Calculated properties

Q: What does r2SCAN meta-GGA give for an O atom (bonded to 3 Ga; 3.08 Å from the defect) at an O vacancy (charge +2; the missing O was bonded to 1 In and 2 Ga; nearest metals In at 2.4 Å, Ga at 2.5 Å, Ga at 2.6 Å, Ga at 2.8 Å and Ga at 3.2 Å) in amorphous In-Ga oxide (In:Ga = 1:2) (remark: not checked against measurements; a learned potential made the glass; includes a lasting rearrangement of the glass; without the cell's charged background, about 0.2 eV higher per unit of positive charge; with the core hole its sign may differ)?
A: The initial-state oxygen 1s core-electron binding energy minus its mean value in the film without defects is 0.64 eV and the initial-state chemical shift of the O 1s XPS binding energy from the same atom's defect-free value is 0.29 eV.

Q: What does r2SCAN meta-GGA give for an O atom (bonded to 4 In; 3.69 Å from the defect) at an O vacancy holding one H (charge +1; as H on metal; the missing O was bonded to 3 In and 1 Zn; nearest metals In at 1.8 Å, In at 2.0 Å, Zn at 2.2 Å, In at 2.4 Å and In at 3.4 Å) in a-In-Zn-O (cation ratio In:Zn = 5:1) (remark: not checked against measurements; a learned potential made the glass; includes a lasting rearrangement of the glass; without the cell's charged background, about 0.2 eV higher per unit of positive charge; with the core hole its sign may differ)?
A: The initial-state oxygen 1s core-electron binding energy minus its mean value in the film without defects is 0.17 eV and the initial-state chemical shift of the O 1s XPS binding energy from the same atom's defect-free value is -0.01 eV.

Task: estimate the r2SCAN meta-GGA result for an O atom (bonded to 2 Ga and 1 Zn; 3.11 Å from the defect) at an O vacancy (charge 0; the missing O was bonded to 3 Ga; nearest metals Ga at 1.4 Å, Ga at 2.2 Å, Ga at 2.8 Å, Zn at 3.3 Å and Ga at 3.3 Å) in a-Ga-Zn-O (cation ratio Ga:Zn = 2:1) (remark: not checked against measurements; a learned potential made the glass; with the core hole its sign may differ).
Answer: initial-state oxygen 1s core-electron binding energy minus its mean value in the film without defects -0.31 eV and initial-state chemical shift of the O 1s XPS binding energy from the same atom's defect-free value -0.02 eV

Task: estimate the r2SCAN meta-GGA result for an O atom (bonded to 4 Zn; 3.28 Å from the defect) at an O vacancy (charge +2; the missing O was bonded to 1 Ga and 3 Zn; nearest metals Ga at 2.0 Å, Zn at 2.1 Å, Zn at 2.6 Å, Zn at 2.7 Å and Ga at 3.2 Å) in a-Ga-Zn-O (cation ratio Ga:Zn = 1:5) (remark: not checked against measurements; a learned potential made the glass; without the cell's charged background, about 0.2 eV higher per unit of positive charge; with the core hole its sign may differ).
Answer: initial-state oxygen 1s core-electron binding energy minus its mean value in the film without defects -0.08 eV and initial-state chemical shift of the O 1s XPS binding energy from the same atom's defect-free value -0.01 eV